Simulation summary

## Ga/Ta co-doped tetragonal Hf0.5Zr0.5O2 (P42/nmc) with 12.5% Ga and 12.5% Ta on the cation sites, stress-free, Hf12Zr12Ga4Ta4O64 SQS supercell, one configuration
DFT-HSE06 results
remark: the same calculation in r2SCAN+rVV10 missed its lab check; the tetragonal cell is distorted, and is tetragonal only on average; the cell is held, and may deform if free; linear only in small fields
mean static permittivity (at fixed strain): 42.4
lowest principal static permittivity (at fixed strain): 18.0
middle principal static permittivity (at fixed strain): 48.0
highest principal static permittivity (at fixed strain): 61.3

## bare Si(100), with buckled dimers (p(2×2)), surface Si atom (bonded to 3 Si, and to Cl of the adsorbate; 0.4 Å below the adsorbate-free surface's top heavy atom; one of 2 alike) beside intact adsorbed GaCl3, coverage 0.85 per nm²
r2SCAN+rVV10 results
remark: partly dissociated, with a bond stretched by over 18%; at best metastable, as a reacted form is lower
shortest bond length Si-Si: 2.34 Å
longest bond length Si-Si: 2.49 Å
bond length Si-Cl (to the adsorbate): 2.27 Å

## Ga–Cl bond scission on electron attachment to gas-phase GaCl giving Ga⁻ and neutral Cl
r2SCAN-D4//ωB97X-D3(BJ) results
remark: not checked against measurements; an atom's spin-orbit lowering may be too small
thermochemical threshold energy at 0 K: 4.38 eV

## Si2N2O (space group Cmc21), silicon-site phosphorus, charge 0, spin 1/2, about C1 symmetry, nucleus: N with 2 Si at 1.71 Å and 1 P at 1.81 Å, 1.81 Å from the atom with the most spin
DFT-HSE06 results
remark: this charge is never the stable one
net p spin on the atom (in its PAW sphere): 0.125 electrons

## a single Ru adatom on Ru(0001), with a quarter layer of O in hcp hollows (2×2), including any reaction with the surface
RPBE results
remark: the same calculation in r2SCAN+rVV10 missed its lab check; it reacts with the surface, and a lower structure may well be missing
binding energy against the free atom (positive if bound): 3.56 eV

## amorphous SiO2 with 4.1×10¹⁴ OH/cm², reaction O-[C3H9Si]* + RuCpEt(CO)2 → O-Ru(C5H5)(CO)2* + [C3H9Si]Et (RuCpEt(CO)2 = dicarbonyl(cyclopentadienyl)(ethyl)ruthenium) at a full inhibitor layer of (dimethylamino)trimethylsilane (bound by SiMe3(NMe2) + H* → SiC3H9* + C2H7N; 2.8 per nm²), A = 1.45 nm² per cell
r2SCAN+rVV10 results
remark: not checked against measurements; from a constrained structure, not a true saddle; one patch of a glass that a learned potential made; the slab has a lower form
transition-state energy (relative to the separated reactants): 3.30 eV
activation barrier (from the adsorbed state): 3.90 eV

## polar orthorhombic (Pca21) Hf0.5Zr0.5O2 with Gd on 3.12% of the cation sites and Ta on 3.12% of the cation sites, cell relaxed to zero stress, single Hf15Zr15GdTaO64 SQS, all units switched together through Pbcm, oxygen penetrating the cation planes
HSE06 on r2SCAN+rVV10 geometries results
remark: not checked against measurements
switching barrier: 178.2 meV per formula unit

## W2N (space group I41/amd), randomly placed W vacancies, 6.2 per 100 lattice sites, or 9% of the W sites
LDA on PBEsol geometries results
density of states at the Fermi level: 0.41 states/(eV atom)

## monoclinic HfO2, oxygen vacancy defect next to hafnium-site titanium, charge +1, spin 1/2, on the O site with 3 Hf at a mean 2.08 Å, about C1 symmetry, nucleus: Ti with 6 O at 1.96 to 2.28 Å, part of the defect and with the most spin
r2SCAN on HSE06 geometries results
remark: transition-metal guests' couplings missed their lab check; the orbital term is left out, and may be large; in a test radical the isotropic part was over 25% off the all-electron value
axial ⁴⁷Ti hyperfine coupling b (A∥ = a + 2b): 13.8 MHz

## reaction W((CH3)3CN)2(N(CH3)2)2* → W((CH3)3CN)2(N(CH3)2)* + N(CH3)2* on W(110)
rev-vdW-DF2 results
remark: this method puts whole depositions too far uphill
reaction energy (each species adsorbed separately): -0.97 eV

## aqueous GeCl3-OGeH3 + HF2⁻ reaction (Ge–O cleavage, GeO2 cluster model), associative pathway, 3 additional explicit waters, etchant concentration 1 mol/L
PBE0-D3(BJ)/SMD//B3LYP-D4 results
remark: this method missed its lab check; rough, as its top isn't a saddle
Gibbs energy barrier at 25 °C (largest rise from the reactants or any minimum reached first): 43.5 kJ/mol
log10 of the Eyring rate per bond in s⁻¹ (25 °C, 1 mol/L of etchant): 5.2

## bare Cu(111), tetrakis(dimethylamido)hafnium adsorbed on a full inhibitor layer of butyl(dimethylamino)dimethylsilane (bound by SiMe2(nBu)(NMe2) → SiC8H20N* + ½ H2; 1.3 per nm²), less one molecule per cell,, 1.48 nm² cell
rev-vdW-DF2//r2SCAN+rVV10 results
remark: not checked against measurements
molecular adsorption energy (negative if bound): -1.07 eV

## Si-N bond scission by aqueous HF in Si(NH2)2(OH)-N(SiH3)2 (a model cluster for Si3N4), associative pathway, 3 additional explicit waters, etchant concentration 1 mol/L
LC-ωPBE-D3(BJ)/SMD//B3LYP-D4 results
remark: this method missed its lab check
Gibbs energy of the third intermediate relative to the separated reactants (adduct, 25 °C): -65.7 kJ/mol
Gibbs energy of the fourth intermediate relative to the separated reactants (adduct, 25 °C): 1.4 kJ/mol
Gibbs energy of the fifth transition state relative to the separated reactants (H transfer, 25 °C): 5.2 kJ/mol
Gibbs energy of the fifth intermediate relative to the separated reactants (adduct, 25 °C): -1.8 kJ/mol
Gibbs energy of the sixth transition state relative to the separated reactants (Si-N breaks, 25 °C): 5.9 kJ/mol
Gibbs energy of the product complex relative to the separated reactants (25 °C): -64.3 kJ/mol

## Al3Sc (space group Pm-3m), Ti solute atom at an Al lattice site, coherent TB on (111),
DFT-r2SCAN results
Bader charge of Ti (on the site nearest the fault plane): 0.65 e
distance from Ti to its nearest atom (on the site nearest the fault plane): 2.829 Å
Bader charge of Ti (far from the fault): 0.70 e
distance from Ti to its nearest atom (far from the fault): 2.855 Å
relaxation volume (far from the fault): 6.0 Å³

## single gas-phase pair of neutral Nb and Rh atoms, lowest of the calculated electronic states
scalar-relativistic r2SCAN results
highest occupied orbital energy (0.3 Å apart): -4.94 eV
highest occupied orbital energy (0.35 Å apart): -3.68 eV
highest occupied orbital energy (0.4 Å apart): -2.34 eV
highest occupied orbital energy (0.45 Å apart): -3.75 eV
highest occupied orbital energy (0.5 Å apart): -3.89 eV
highest occupied orbital energy (0.6 Å apart): -3.07 eV

## Al(CH3)F2 on Al-terminated RuAl(100)
r2SCAN+rVV10//rev-vdW-DF2 results
remark: the same calculation in rev-vdW-DF2 missed its lab check on binding energies
harmonic free energy of adsorption at 10 Pa (200 °C): -1.35 eV
harmonic free energy of adsorption at 10 Pa (300 °C): -1.07 eV
harmonic free energy of adsorption at 10 Pa (400 °C): -0.79 eV

## CH3F(ads) → CH3(ads) + F(ads) on Si-terminated TaSi2(10-12)
harmonic transition-state theory on RPBE//rev-vdW-DF2 results
log10 of the forward rate constant in s⁻¹ (200 °C): 3.8
log10 of the forward rate constant in s⁻¹ (300 °C): 5.2
log10 of the forward rate constant in s⁻¹ (400 °C): 6.3
log10 of the backward rate constant in s⁻¹ (300 °C, per site at unit coverages): -8.9
log10 of the reaction probability per collision from the gas (300 °C): -9.4

## pristine TiN(100), MoOF4 adsorbed on a full inhibitor layer of aniline (bound by aniline → C6H6N* + ½ H2; 4.5 per nm²), less one molecule per cell,, A = 1.78 nm² per cell
optB88-vdW//r2SCAN+rVV10 results
remark: not checked against measurements
molecular adsorption energy (negative if bound): -3.18 eV

## dissociation of TiHCl⁻ into TiCl and H⁻ in the gas phase
ωB97M-V//ωB97X-D3(BJ) results
remark: not checked against measurements; a ground state's spin is unsure
dissociation energy at 0 K: 2.99 eV

## bare CoSi2(111), ending in a Si-Co-Si trilayer, surface Si atom (bonded to 3 Co and 3 Si, and to N of the adsorbate; 0.1 Å below the adsorbate-free surface's top heavy atom) beside intact adsorbed pyridine, coverage 0.91 per nm²
r2SCAN+rVV10 results
shortest bond length Si-Co: 2.27 Å
longest bond length Si-Co: 2.29 Å
shortest bond length Si-Si: 2.58 Å
longest bond length Si-Si: 2.59 Å
bond length Si-N (to the adsorbate): 1.92 Å

## reduced-density amorphous InGaZnO4 (ρ = 5.53 g cm⁻³), O atom (bonded to 1 In and 3 Zn; 3.59 Å from the defect) at interstitial H (charge -1; as a hydroxyl; nearest metals Zn at 2.5 Å, Zn at 2.5 Å, Zn at 2.7 Å, Zn at 3.2 Å and Zn at 3.6 Å)
DFT-r2SCAN results
remark: not checked against measurements; a learned potential made the glass; it may ionize in a larger cell; metals trap two of the electrons, and in HSE06 such forms are almost never as stable as charge +1; includes a lasting rearrangement of the glass; without the cell's charged background, about 0.2 eV higher per unit of positive charge; with the core hole its sign may differ
initial-state O 1s binding-energy shift (relative to its element's mean in the defect-free film): -0.18 eV
initial-state O 1s binding-energy shift (relative to the same atom without the defect): -0.17 eV

## dissociation of gas-phase GeH3Cl⁺ into GeH3⁺ and Cl
ωB97M-V//ωB97X-D3(BJ) results
remark: not checked against measurements
dissociation energy at 0 K: 1.03 eV

## threefold-coordinated Si atom (O_3≡Si•) near the interface of SiO2 on polar 4H-SiC faces, 4.6 Å into the amorphous SiO2 from interface 1, the Si face, (0001), of 4H-SiC against SiO2, total charge 0, reaction: Si-H + HCl → Si-Cl + H2
RPBE results
remark: one path at one site in one model; the products have a lower arrangement; not checked against measurements
energy of the final state relative to the neutral passivated site alone and HCl in the gas: 0.19 eV

## reaction Ir(CH2CHCHCH2)Cp(g) + 5/4 NH3(g) → Ir(s) + 3/4 CpH(g) + CH2CHCHCH2(g) + 5/4 HCN(g) + 3/2 H2(g)
rev-vdW-DF2 results
remark: this method missed its lab check, putting depositions too far uphill
electronic reaction energy: 1.88 eV
reaction free energy with each gas at 1 bar (200 °C): -0.23 eV
reaction free energy with each gas at 1 bar (300 °C): -0.58 eV
reaction free energy with each gas at 1 bar (400 °C): -0.93 eV